| formula | space group | case | functional | remark | result |
|---|---|---|---|---|---|
| MgGeO3 (magnesium metagermanate) | - | (110)-oriented film, approximately 8 Å thick, with Se on the outermost O sites | PBEsol | - | mean distance to the nearest neighbour 1.964 Å; height between the outermost atoms 9.009 Å; distance from a replaced site to the nearest atom of the rest of the film 2.318 Å |
| AlWTi2 | Fm-3m, no. 225 | substitutional Nb impurity at the Ti site (Nb_Ti), 1/16 substitution | optB88-vdW | doubtful: it includes the strain energy of another functional's geometry | substitution energy 0.30 eV |
| Sn2SbSe4 | Fdd2, no. 43 | - | SevenNet-0 (machine-learned potential) | - | energy of formation -0.34 eV per atom |
| Ti5NbSi6 | Immm, no. 71 | neutral Si vacancy (V_Si) (site 1 of 3), simulation box of 24 atoms | r²SCAN | - | density of states within about 0.4 eV of the Fermi level 0.623 states/eV per atom |